First-principles data

Compound	Space group	System	Theory	Remark	Result
clean (010) face of orthorhombic NiSi (Pnma, shortest axis b)	-	C atom (bonded to 3 H and B, and to Si of the surface) of intact adsorbed BMe3, coverage 0.89 per nm²	r2SCAN on r2SCAN+rVV10 geometries	the thin slab distorts; the surface is metastable, as it has a lower form	net Bader charge of the carbon atom in the ground state -0.90 e; net Bader charge of the core-ionized carbon atom, core-hole charge included -1.45 e; ΔN_Bader of the adsorbate (core-hole state minus ground state, overestimates charge transfer) 0.49
bare Co(0001) surface	-	C atom (bonded to 2 H, C and Al; C-C 1.53 Å, C-Al 2.03 Å) of intact adsorbed AlEt3, coverage 1.19 per nm²	r2SCAN on r2SCAN+rVV10 geometries	partly dissociated, with a bond stretched by over 18%; at best metastable, as a reacted form is lower	net Bader charge of the carbon atom in the ground state -0.65 e; net Bader charge of the core-ionized carbon atom, core-hole charge included -1.30 e; ΔN_Bader of the adsorbate (core-hole state minus ground state, overestimates charge transfer) 0.59
bare α-Al2O3(0001)	-	C atom (in C11H10Co2O5; bonded to 3 H and C; one of 3 alike) of the adsorbed product of the step CCTBA → CO* + C11H10Co2O5* (CCTBA dissociates at its Co-C bond), coverage 0.73 per nm²	r2SCAN on r2SCAN+rVV10 geometries	the product may have lower forms	net Bader charge of the carbon atom in the ground state 0.06 e; net Bader charge of the core-ionized carbon atom, core-hole charge included -1.06 e; ΔN_Bader of the adsorbate (core-hole state minus ground state, overestimates charge transfer) 0.13; range of initial-state C 1s core-level shifts among like atoms (max − min) 0.15 eV
am-HfO2 with a surface OH concentration of 6.7 per nm²	-	C atom (in C4H10AlO; bonded to H, O and 2 C) of the adsorbed product of the step O-H* + AlMe2(OiPr) → O-AlMe(OiPr)* + CH4, coverage 0.84 per nm²	r2SCAN on r2SCAN+rVV10 geometries	one small patch, and a learned potential made the glass; the product may have lower forms	net Bader charge of the carbon atom in the ground state 0.50 e; net Bader charge of the core-ionized carbon atom, core-hole charge included -0.54 e; ΔN_Bader of the adsorbate (core-hole state minus ground state, overestimates charge transfer) 0.12
bare Cu(111) surface	-	C atom (bonded to 3 H and C) of intact adsorbed HNEtMe, coverage 1.14 per nm²	r2SCAN on r2SCAN+rVV10 geometries	the hole is probably overscreened in this small cell	net Bader charge of the core-ionized carbon atom, core-hole charge included -1.11 e; ΔN_Bader of the adsorbate (core-hole state minus ground state, overestimates charge transfer) 0.34
bare Mo(110) surface	-	C atom (bonded to H, 2 C and Ru, and to Mo of the surface) of intact adsorbed RuCp2, coverage 0.89 per nm²	r2SCAN on r2SCAN+rVV10 geometries	partly dissociated, with a bond stretched by over 18%	net Bader charge of the carbon atom in the ground state -0.32 e; net Bader charge of the core-ionized carbon atom, core-hole charge included -1.10 e; ΔN_Bader of the adsorbate (core-hole state minus ground state, overestimates charge transfer) 0.89
bare Ta(110) surface	-	C atom (in C2H5Ga; bonded to 3 H and C) of reacted GaEt3 (split into C2H5Ga (on Ta), C2H5 (on Ta), C2H4 (on Ta) and H (on Ta)), coverage 0.81 per nm²	r2SCAN on r2SCAN+rVV10 geometries	other products may be lower; the hole is probably overscreened in this small cell; a charge-transfer final state, so the main line may lie higher	net Bader charge of the core-ionized carbon atom, core-hole charge included -1.11 e; ΔN_Bader of the adsorbate (core-hole state minus ground state, overestimates charge transfer) 0.74
4H-silicon carbide	-	chlorine–gallium complex (Cl_C–Ga_Si), 4H polytype, charge +2, on the C site with 4 Si at 1.89 Å and the Si site with 4 C at 1.89 to 1.90 Å	r²SCAN	-	average Bader charge of 3 C atoms 2.4 Å from the defect center -2.50 e; average Bader charge of 2 Si atoms 2.8 Å from the defect center 2.75 e; Bader charge on a single Si atom at 2.9 Å from the defect centre 2.76 e; average Bader charge of 5 C atoms 3.3 Å from the defect center -2.76 e; average Bader charge of 2 Si atoms 3.6 Å from the defect center 2.79 e; average Bader charge of 2 Si atoms 3.8 Å from the defect center 2.77 e
an extra C atom in amorphous Ru70Ta30	-	in one cell, at the most stable site, with nearby atoms Ru 1.98, Ru 2.01, Ru 2.12, Ru 2.14, Ta 2.15, Ta 2.31 Å away	r²SCAN	a learned potential made the glass	C net atomic charge (Bader partitioning) -1.12 e; approximate partial molar volume of carbon (per atom) 5.8 Å3; Δr_max over all host atoms (found for Ru) 0.29 Å
(101) surface of α-cristobalite SiO2 with a single-silanol density of 4.9 nm⁻²	-	C atom (in C4H11N2Sb; bonded to 3 H and N; C-N 1.45 Å) of the adsorbed product of the step O-Sb(NMe2)2* + H → O-Sb(NMe2)(NMeCH2)* + H2 (earlier: Sb(NMe2)3 binds at O-H and loses NMe2 as HNMe2), coverage 0.61 per nm²	r2SCAN on r2SCAN+rVV10 geometries	the product may have lower forms	net Bader charge of the carbon atom in the ground state 0.35 e
bare Ge(100), with buckled dimers (p(2×2))	-	C atom (in C6H18N3Ti; bonded to 3 H and N; one of 6 alike) of the adsorbed product of the step Ti(NMe2)4 → Ti(NMe2)3* + NMe2*, coverage 0.78 per nm²	r2SCAN on r2SCAN+rVV10 geometries	the product may have lower forms	net Bader charge of the carbon atom in the ground state 0.26 e; net Bader charge of the core-ionized carbon atom, core-hole charge included -0.78 e; ΔN_Bader of the adsorbate (core-hole state minus ground state, overestimates charge transfer) 0.21; range of initial-state C 1s core-level shifts among like atoms (max − min) 0.46 eV
(0001) surface of β-Si3N4 with NH2 and NH coverages of 6.0 and 6.0 nm⁻²	-	C atom (in a molecule with no bond to the surface; bonded to 3 H and C; one of 6 alike) of intact adsorbed 2,2,6,6-tetramethyl-3,5-heptanedione (enol), coverage 0.67 per nm²	r2SCAN on r2SCAN+rVV10 geometries	-	net Bader charge of the carbon atom in the ground state -0.03 e; net Bader charge of the core-ionized carbon atom, core-hole charge included -1.11 e; ΔN_Bader of the adsorbate (core-hole state minus ground state, overestimates charge transfer) 0.06; range of initial-state C 1s core-level shifts among like atoms (max − min) 0.37 eV
hydrogen-terminated diamond(111) with one H per top C atom	-	surface C atom (bonded to 3 C, and to O of the adsorbate; level with the adsorbate-free surface's top heavy atom) beside reacted atomic O (turned into OH (with H from the slab, on C)), coverage 1.14 per nm²	r2SCAN on r2SCAN+rVV10 geometries	other products may be lower	net Bader charge of the carbon atom in the ground state 0.48 e; net Bader charge of the core-ionized carbon atom, core-hole charge included -0.54 e
hydroxylated wurtzite ZnO(0001), with 5.6 bridging OH per nm²	-	C atom (in C2H6InO; bonded to 3 H and C) of the adsorbed product of the step O-InEt2* + H2O → O-InEt(OH)* + C2H6 (earlier: InEt3 binds at O-H and loses Et as C2H6), coverage 0.92 per nm²	r2SCAN on r2SCAN+rVV10 geometries	the slab has an unscreened polarization field; the product may have lower forms	net Bader charge of the carbon atom in the ground state 0.00 e; net Bader charge of the core-ionized carbon atom, core-hole charge included -1.09 e; ΔN_Bader of the adsorbate (core-hole state minus ground state, overestimates charge transfer) 0.18
one additional C atom incorporated in an amorphous W36Si14N50 matrix	-	in one cell, at the highest saddle of the easiest endless path, with nearby atoms N 1.96, W 1.97, W 2.09, W 2.13 Å away	r²SCAN	a learned potential made the glass	C net atomic charge (Bader partitioning) -1.06 e; approximate partial molar volume of carbon (per atom) 4.6 Å3; Δr_max over all host atoms (found for N) 0.86 Å
bare RuAl(110)	-	C atom (bonded to H and 2 C, and to Ru of the surface; one of 5 alike) of intact adsorbed NiCp2, coverage 1.00 per nm²	r2SCAN on r2SCAN+rVV10 geometries	partly dissociated, with a bond stretched by over 18%	net Bader charge of the carbon atom in the ground state -0.26 e; net Bader charge of the core-ionized carbon atom, core-hole charge included -1.20 e; ΔN_Bader of the adsorbate (core-hole state minus ground state, overestimates charge transfer) 0.90; range of initial-state C 1s core-level shifts among like atoms (max − min) 0.59 eV
uncovered (100) face of Si0.5Ge0.5, reconstructed into asymmetric dimers with primitive (2×2) periodicity	-	C atom (bonded to 3 C) of intact adsorbed Ru(EtCp)2, coverage 0.82 per nm²	r2SCAN on r2SCAN+rVV10 geometries	one random arrangement of the alloy; partly dissociated, with a bond stretched by over 18%; less sure, as electrons probably drifted into a level that the hole pulls down	net Bader charge of the core-ionized carbon atom, core-hole charge included -1.17 e; ΔN_Bader of the adsorbate (core-hole state minus ground state, overestimates charge transfer) 0.36
hydroxylated anatase TiO2(001), with 4.7 terminal OH per nm²	-	C atom (bonded to 3 H and Si; one of 2 alike) of intact adsorbed SiMe2(NMe2)2, coverage 0.78 per nm²	r2SCAN on r2SCAN+rVV10 geometries	the real surface's full reconstruction is left out; at best metastable, as a reacted form is lower	net Bader charge of the carbon atom in the ground state -0.74 e; net Bader charge of the core-ionized carbon atom, core-hole charge included -1.44 e; ΔN_Bader of the adsorbate (core-hole state minus ground state, overestimates charge transfer) 0.09; range of initial-state C 1s core-level shifts among like atoms (max − min) 0.21 eV
bare bixbyite Y2O3(111)	-	C atom (in C5HF6O2; bonded to 3 F and C; one of 2 alike) of reacted hexafluoroacetylacetone (enol) (split into C5HF6O2 (on Y) and H (on O)), coverage 0.52 per nm²	r2SCAN on r2SCAN+rVV10 geometries	other products may be lower	net Bader charge of the carbon atom in the ground state 1.81 e
H_fcc/Ru(0001) at θ_H = 1	-	C atom (in C8H22N2Si; bonded to 3 C and N; C-C 1.52 to 1.53 Å, C-N 1.54 Å) of reacted SiH2(NHtBu)2 (turned into C8H23N2Si (with H from the slab, on Ru)), coverage 0.63 per nm²	r2SCAN on r2SCAN+rVV10 geometries	other products may be lower; the hole is probably overscreened in this small cell; a charge-transfer final state, so the main line may lie higher	net Bader charge of the core-ionized carbon atom, core-hole charge included -0.74 e; ΔN_Bader of the adsorbate (core-hole state minus ground state, overestimates charge transfer) 0.47
clean MgO(100) slab	-	C atom (bonded to 2 H, C and Ga; one of 3 alike) of intact adsorbed GaEt3, coverage 0.71 per nm²	r2SCAN on r2SCAN+rVV10 geometries	-	net Bader charge of the carbon atom in the ground state -0.31 e; net Bader charge of the core-ionized carbon atom, core-hole charge included -1.18 e; ΔN_Bader of the adsorbate (core-hole state minus ground state, overestimates charge transfer) 0.14
hafnium diboride	P6/mmm	carbon diffusing interstitially, at the highest saddle for diffusion in three dimensions, C next to 2 B and 2 Hf	r²SCAN	-	partial charge on carbon from Bader analysis -1.81 e; C Bader volume 9.2 Å3
(2×2) phase of fcc-site O on Pt(111) at 1/4 ML coverage	-	C atom (in C8H10O2Ru; bonded to 3 C and Ru; one of 2 alike) of the adsorbed product of the step Ru(dmbd)(CO)3 → Ru(dmbd)(CO)2* + CO* (dmbd = 2,3-dimethylbutadiene), coverage 0.94 per nm²	r2SCAN on r2SCAN+rVV10 geometries	the program warned about the relaxation's electronic state; the product may have lower forms	net Bader charge of the carbon atom in the ground state -0.12 e; net Bader charge of the core-ionized carbon atom, core-hole charge included -1.19 e; ΔN_Bader of the adsorbate (core-hole state minus ground state, overestimates charge transfer) 0.82; range of initial-state C 1s core-level shifts among like atoms (max − min) 0.11 eV
clean Cu2O(111) slab	-	C atom (bonded to H and 2 C) of intact adsorbed acetylacetone (enol), coverage 0.81 per nm²	r2SCAN on r2SCAN+rVV10 geometries	another termination may be more stable; the surface is metastable, as it has a lower form; includes a rearrangement of the slab; less sure, as electrons probably drifted into a level that the hole pulls down	net Bader charge of the core-ionized carbon atom, core-hole charge included -1.24 e; ΔN_Bader of the adsorbate (core-hole state minus ground state, overestimates charge transfer) 0.22